Calculated properties

The (001) surface plane of FeSi2 (iron disilicide) (#64) (top layer Fe, then 2 Si, from the bulk band edges) was studied in DFT-HSE06, where its electron affinity equals 3.63 eV.
The (0001) surface of Ba3CaNb2O9 (P-3m1) (ending in half a plane of Ca over Ba) was studied in DFT-r2SCAN, where its surface energy equals 1.17 J/m².
Within r2SCAN+rVV10 with HSE06 band edges, substitutional N on the O site in C6H3Cl2OTl (#14) (remark: further charges may be stable) is found to have a transition level above valence band (0/-1) of 1.86 eV and a transition level below conduction band (0/-1) of 1.92 eV.
Within r2SCAN with HSE06 band edges, substitutional Si on the Al site in LaAlO3 (lanthanum aluminate) (#63) (8g site at (0.13, 0.79, 0.25), under growth conditions most favorable to the defect) (remark: further charges may be stable) is found to have a formation energy with Fermi level at valence band top (charge +1) of -4.29 eV and a formation energy with Fermi level at valence band top (charge -1) of 6.70 eV.
The (10-12) surface plane of Ba3Hf2TiO9 (barium hafnium titanium oxide) (#164) (top layer half a plane of O, then Ba3Hf2TiO3, from the bulk band edges) was studied in DFT-r2SCAN, where its electron affinity equals 1.96 eV.
Within DFT-r2SCAN, a configurationally random alloy of Y0.5La0.5VO4 (#141) is found to have a formation energy of -3.28 eV per atom.
Within DFT-r2SCAN, the (010) surface plane of sinoite (disilicon dinitride oxide) (top layer 2 N, then 2 Si) is found to have a surface energy of 2.27 J/m².
a (111)-oriented Cd1 Cu2 Ge1 S2 Se2 surface (#42) (top layer half a plane of Cd, then Se, from the bulk band edges) was studied in DFT-HSE06, where its electron affinity equals 3.97 eV.
a (110)-oriented B36 C1 Sc2 Si9 surface (#8) (top layer SiB2, then 2 B, from the bulk band edges) was studied in DFT-HSE06, where its electron affinity equals 4.50 eV.
Within r2SCAN+rVV10 with HSE06 band edges, interstitial Y in Y2Se3 (Fddd) (remark: further charges may be stable) is found to have a transition level above valence band (+3/+2) of 1.78 eV, a transition level below conduction band (+3/+2) of 0.29 eV, a transition level above valence band (+2/+1) of 1.98 eV, a transition level below conduction band (+2/+1) of 0.10 eV, a transition level above valence band (+1/0) of 2.05 eV and a transition level below conduction band (+1/0) of 0.03 eV.
Substitutional C on the Ge site in LT-TiPtGe (in the growth limit that most favours this defect) was studied in r2SCAN with HSE06 band edges (remark: further charges may be stable), where its formation energy with Fermi level in mid gap equals 4.44 eV.
Substitutional Si on the As site next to substitutional Si on the As site in cubic boron arsenide was studied in DFT-HSE06, where its transition level above valence band (-1/-2) equals 0.37 eV and its transition level below conduction band (-1/-2) equals 1.45 eV.
Within DFT-r2SCAN, the (010) surface plane of CuAu2F8 (copper gold fluoride) (#14) (top layer F, then Au) is found to have an outer atoms move out from slab middle (F) of 0.62 Å.
Within PBE0, substitutional N on the O site next to substitutional P on the Si site in zircon (ZrSiO4) (remark: the host may rearrange around N_O–P_Si(+3)) is found to have a binding energy (positive if they attract) (N_O(+2) + P_Si(+1) → N_O–P_Si(+3)) of -0.78 eV.
Within DFT-HSE06, substitutional Mg on the Hf site next to substitutional Y on the Zr site in ordered Hf0.5Zr0.5O2 (#7) (ordered alloy) (remark: the host may rearrange around Mg_Hf–Y_Zr(+1); the host may rearrange around Mg_Hf(+1); a lower state of Mg_Hf(+1) may be missing) is found to have a binding energy (positive if they attract) (Mg_Hf(+1) + Y_Zr(0) → Mg_Hf–Y_Zr(+1)) of 0.78 eV.
Pr(NH2SO3)3·2H2O (#2) was studied in DFT-HSE06 (remark: 4f levels left out), where its calculated layer band gap equals 6.84 eV.